Within r2SCAN+rVV10, one Ta atom on free-standing monolayer h-BN with a 21.8° tilt boundary of pentagons and heptagons, with B-B bonds (remark: this method missed its lab check) is found to have an E_ads at the most favorable site, referenced to the isolated atom, positive for binding of 1.88 eV, a transition-state energy for penetration relative to the free atom of 0.18 eV, a ΔE at the most stable site vs. bulk Ta of 6.42 eV, an energy of the penetration transition state referenced to bulk Ta of 8.48 eV, an energy of the lowest-energy site referenced to the adatom on the pristine sheet of -1.08 eV and an energy relative to an adatom on the pristine sheet at the transition state for passing through of 0.98 eV.

Within optB86b-vdW, a 4-layer stack of WSi2N4 in AbBcBbA BcCaCcB AbBcBbA BcCaCcB stacking (stacking listed bottom to top, anions in uppercase) (remark: not checked against measurements) is found to have a distance between neighboring atomic planes at the interface of layers 1 and 2 from the bottom of 2.988 Å, a distance between neighboring atomic planes at the interface of layers 2 and 3 from the bottom of 2.989 Å and a distance between neighboring atomic planes at the interface of layers 3 and 4 from the bottom of 2.988 Å.

decomposition of adsorbed Ti(NH2)I to adsorbed TiI and adsorbed NH2 on N/Ti-terminated TiN(100) was studied in RPBE//rev-vdW-DF2 (remark: this method puts whole depositions too far uphill), where its ΔrE for separately adsorbed species equals 1.68 eV.

Within optB88-vdW//r2SCAN+rVV10, the reaction HfCp(NMe2)3 → C11H22HfN3* + H* (by C-H scission; HfCp(NMe2)3 = (cyclopentadienyl)tris(dimethylamido)hafnium) at a full inhibitor layer of hexafluoroacetylacetone (enol) (bound by Hhfac → C5HO2F6* + ½ H2; 2.0 per nm²) on bare W(110) (1.48 nm² cell) (remark: not checked against measurements) is found to have a transition-state level, with the zero of energy at the separated reactants of -0.57 eV, an activation energy from the adsorbed state of 0.61 eV and a ΔETS = ETS(with inhibitor) − ETS(without inhibitor), best site on each surface of 1.96 eV.

Within DFT-r2SCAN, an O atom (bonded to 1 In and 3 Zn; 2.70 Å from the defect) at an O vacancy holding one H (charge +1; as H on metal; the missing O was bonded to 2 In, 1 Ga and 1 Zn; nearest metals Ga at 1.8 Å, In at 2.2 Å, In at 2.3 Å, Zn at 2.4 Å and In at 3.6 Å) in a-InGaZnO4 model prepared by cooling at 270 K/ps (remark: not checked against measurements; a learned potential made the glass; without the cell's charged background, about 0.2 eV higher per unit of positive charge; with the core hole its sign may differ) is found to have an O 1s binding energy shift in the initial-state approximation, relative to the O mean in the pristine film of 0.79 eV and a defect-induced initial-state shift in the O 1s binding energy of the same atom of 0.52 eV.

Within r2SCAN on r2SCAN+rVV10 geometries, a Si atom (bonded to 3 C and Cl) of intact adsorbed SiMe3Cl on uncovered, distorted (100) face of TaN in its cubic phase (coverage = 0.65/nm2) (remark: the thin slab distorts; the surface is metastable, as it has a lower form; at best metastable, as a reacted form is lower) is found to have a Si Bader charge (ground state) of 2.79 e.

Within PBE0-D3(BJ)/SMD//B3LYP-D4, the aqueous cleavage of the Ti-N bond of Ti(NH2)3-NHTi(NH2)3 (a cluster model of a nitrogen-rich nitride of Ti) by HO2⁻ (keeping its O-O bond) (3 further explicit waters, etchant at 1 mol/L, direct path with no adduct) (remark: this method missed its lab check; includes the metal's uptake of water; the metal may hold too few waters; forms with a further bridge, which can be much lower, were left out) is found to have a ΔG(separated reactants → reactant complex) at 25 °C of -263.9 kJ mol⁻¹, a free-energy barrier from the separated reactants for Ti–O bond formation and Ti–N bond cleavage at 25 °C of -233.0 kJ mol⁻¹ and a Gibbs energy ΔG of the post-reactive complex relative to the reactants at infinite separation (25 °C) of -308.5 kJ mol⁻¹.

wz-GaN:Mg,Hf with 25% Mg and 25% Hf as percentages of all cation sites (cell and ions relaxed to zero stress, one Ga24Mg12Hf12N48 SQS cell, single ferroelectric domain) was studied in DFT-HSE06 (remark: not checked against measurements), where its piezoelectric stress constant e33 equals 2.51 C/m², its piezoelectric stress constant e31 equals -0.47 C/m², its piezoelectric stress constant e15 equals -0.23 C/m² and its e31,f equals -2.11 C/m².

Within transition-state theory on r2SCAN+rVV10, one Kr atom in organosilicate glass (SiCOH) with 25% of the bridging O atoms replaced by CH2 (Si32C16O48H32 supercell) (bottleneck in one cell, ring of 12 Si + 3 C + 9 O, center 1.58 Å from the closest atom of the pristine glass, closest contact d(Kr–H) = 2.45 Å) (remark: not checked against measurements; the glass is a bond-switching model; uncertain by an order of magnitude or more; a real film may be far more permeable) is found to have a common logarithm of that cell's permeation coefficient in mol/(m s Pa) for a dilute gas at 200 °C of -19.5 and a common logarithm of that cell's permeation coefficient in mol/(m s Pa) for a dilute gas at 400 °C of -17.8.

the reaction CH2NH* → CHNH* + H* on Si-terminated Mo5Si3(110) was studied in rev-vdW-DF2 (remark: this method missed its lab check), where its ETS − EIS, with the adsorbed reactant as initial state equals 1.15 eV and its TS energy vs. gas-phase reactant equals -1.11 eV.

Within rev-vdW-DF2//r2SCAN+rVV10, the reaction MoCl5 → MoCl4* + Cl* at a full inhibitor layer of butanethiol (bound by BuSH → C4H9S* + H*; 0.8 per nm²) on HfO2 (amorphous, bare surface) (lateral cell area: 1.19 nm²) (remark: not checked against measurements; from a constrained structure, not a true saddle; its electronic state is in doubt; one patch of a glass that a learned potential made) is found to have a transition-state level, with the zero of energy at the separated reactants of -1.58 eV and an activation energy from the adsorbed state of 0.72 eV.

Substitutional Nb on the Ga site (Nb_Ga) in wurtzite gallium mononitride was studied in DFT-r2SCAN, where its minimum Nb–N interatomic distance in charge state +2 equals 1.96 Å, its magnitude of the Nb displacement from its lattice site for defect charge +2 equals 0.04 Å, its minimum Nb–N interatomic distance in charge state +1 equals 1.99 Å, its magnitude of the Nb displacement from its lattice site for defect charge +1 equals 0.11 Å, its minimum Nb–N interatomic distance in charge state 0 equals 2.07 Å and its magnitude of the Nb displacement from its lattice site for defect charge 0 equals 0.18 Å.

Within optB88-vdW on rev-vdW-DF2 geometries, an ordered monolayer of the thiol C11H24OS (R-SH → RS* + ½ H2, R = 11-hydroxyundecyl) on (111) face of bare copper (4.55 molecules/nm², 1 per cell) (remark: not checked against measurements; noisy by about 0.05 eV) is found to have a work function of the bare surface of 5.09 eV.

Within ωB97X-D3(BJ), gaseous BCl2(dmae)⁺ (doublet, cation of: dichloro(2-dimethylaminoethoxy)borane) is found to have a max. bond angle Cl-B-N of 116 degrees, a Cl-B-O bond angle (min.) of 90 degrees, a max. bond angle Cl-B-O of 118 degrees and a nitrogen–boron–oxygen angle of 103 degrees.

A surface Mo atom (bonded to H and 10 Mo; level with the adsorbate-free surface's top heavy atom; one of 2 alike) beside the adsorbed product of the step Et* → CH2=CH2* + H* (earlier: Et is adsorbed alone) on bare Mo(110) (coverage 0.89 per nm²) was studied in r2SCAN on r2SCAN+rVV10 geometries (remark: the product may have lower forms), where its Mo Bader charge (ground state) equals 0.11 e, its atoms-in-molecules (AIM) charge on Mo with the core vacancy present and its charge counted equals -0.33 e and its CLS_max − CLS_min for Mo 3d5/2 over like atoms (initial state) equals 0.08 eV.

interstitial carbon at the commensurate interface between Al3Sc(111) and the nitrogen-terminated TiN(111) surface (Γ = 1/0.87 atoms/nm², 1:4 interface supercell, twisted by 0°, TiN lattice strained -3.4% and -3.4%) was studied in RPBE (remark: the same calculation in r2SCAN missed its lab check; an idealized interface, with no sites tried inside the TiN; the conductor would break within itself first), where its solute-induced change in the work of separation per solute atom in the Rice-Wang model, solute on the TiN side after fracture (negative = embrittling) equals -1.06 eV.

Ni(CO)4 adsorbed on Al/Ni-terminated NiAl(110) precovered with 6.4 CO per nm² (0.94 nm² cell) was studied in optB88-vdW//rev-vdW-DF2 (remark: the same calculation in rev-vdW-DF2 missed its lab check on clean surfaces), where its chemisorption or physisorption energy (negative if bound) equals -0.50 eV.

the gas-phase reaction Rh(thd)3 + H2 → RhH(thd)2 + Hthd (thd: 2,2,6,6-tetramethyl-3,5-heptanedionato) was studied in ωB97M(2)//PBE0-D3(BJ) (remark: not checked against measurements), where its ΔrH(298 K) equals 93.6 kJ mol⁻¹.

Within ωB97M-V//ωB97X-D3(BJ), [Ga(OH)]⁺ → [OH]⁺ + Ga (gas phase) (remark: not checked against measurements) is found to have a dissociation energy (T = 0 K) of 7.99 eV.

Si–Ge bond cleavage in SiH(OH)2-GeH3 (a cluster model of SiGe) by HF2⁻ in aqueous solution (with 3 extra explicit water molecules and 1 M etchant, via an associative route) was studied in ωB97M-V/C-PCM//B3LYP-D4 (remark: this method missed its lab check; ωB97M-V's barriers for Ge and SiGe are far above those from measured etch rates), where its activation free energy at 25 °C (largest rise from the reactants or any earlier minimum) equals 52.2 kJ mol⁻¹ and its log10 k (Eyring, per bond, k in s⁻¹, 25 °C, 1 M etchant) equals 3.6.

Within rev-vdW-DF2, Ru on Mo's site in free-standing monolayer 2H-MoSe2 (remark: such values missed their lab check) is found to have a (2+/+) level relative to the valence band maximum of -0.22 eV, a (2+/+) level's depth below the conduction band minimum of 1.72 eV, a (+2/+1) charge transition level relative to the vacuum level of -5.76 eV, a (+/0) level relative to the valence band maximum of 0.49 eV, a (+/0) level's depth below the conduction band minimum of 1.00 eV and a (+1/0) charge transition level relative to the vacuum level of -5.04 eV.

a vacuum-separated Hf0.5Zr0.5O2 (001) slab containing 2 cation planes and constructed from the non-centrosymmetric orthorhombic structure (space group Pca2_1) (polarization along the c axis, alternating Hf/Zr layers, OH⁻ added to the positive side and H⁺ to the negative side, 1 of each per 26 Å² surface cell) was studied in r2SCAN+rVV10 (remark: the same calculation in HSE06 missed its lab check; it may have no barrier to the lower form; sensitive to the arrangement of H; only metastable; the k-mesh can miss a band edge), where its ionization energy from the bulk VBM at the positive polar surface equals 6.99 eV and its ionisation energy from the bulk band edge (polarisation's negative face) equals 6.60 eV.

The reaction [C4H9O3P]H* + HfCl4 → [C4H9O3P]HfCl3* + HCl at a full inhibitor layer of butylphosphonic acid (bound by BuPO3H2 + OH* → PC4H10O3* + H2O; 5.4 per nm²) on amorphous Al2O3 with 7.2×10¹⁴ OH/cm² (lateral cell area: 1.11 nm²) was studied in HSE06-D3(BJ)//r2SCAN+rVV10 (remark: not checked against measurements; a product has no bond to the surface, and might desorb; one patch of a glass that a learned potential made; other bonds change too; the reference layer relaxed to a lower form; the slab has a lower form), where its reaction energy from the separated reactants to the separated products equals 0.40 eV.

Within PBE0-D3(BJ)//ωB97X-D3(BJ), the gas-phase oxidative addition IrCl(CO)2 + H2O → IrH(OH)Cl(CO)2 (remark: the same calculation in ωB97M-V missed its lab check on activation energies) is found to have a ΔH‡ (298 K, singlet path, vs. separated reactants) of 31.4 kJ mol⁻¹.